Computed values

Ra2ZrSnO6 in Fm-3m, +2% biaxial strain in the (001) plane by optB88-vdW -> calculated smallest direct gap 3.517 eV